[GGA-PBEsol] Zr4CN3 (Pm-3m, no. 221): lattice constant a = 4.581 Å, density = 7.237 g/cm³, mean distance to the nearest neighbour = 2.290 Å
[GGA-PBEsol] Hf2ZnMgO6 (R3, no. 146): lowest optical phonon at the zone centre (negative if imaginary) = 113.6 cm⁻¹
[PBEsol+D3(BJ)] Bi2S3, sheet, -1% biaxial strain in its plane: electron affinity = 4.3 eV
[PET-OMat-S (machine-learned potential)] DyY (P-6m2), +0.8% uniaxial strain along [0001]: energy relative to the unstrained cell = 0.286 meV/atom, uniaxial stress, positive in tension = 0.370 GPa